| Crystal | Symmetry | Method | Average nearest-neighbor distance at the 12-coordinate Rh site [Å] |
|---|---|---|---|
| Co5 Rh1 | C2/m, No. 12 | DFT-PBEsol | 2.532 |
| Al5 Rh1 Ti2 | C2/m, No. 12 | DFT-r2SCAN | 2.791 |
| Co8Rh3 | C2/m | DFT-PBEsol | 2.531 |
| Ag3 Cu4 Rh1 | P2/m, No. 10 | DFT-PBEsol | 2.726 |